Calculated properties

Calculations on Mg2Ag3PdAl4 [P1] with DFT-r2SCAN yield an average bond length from Pd to its 11 closest atoms of 2.833 Å.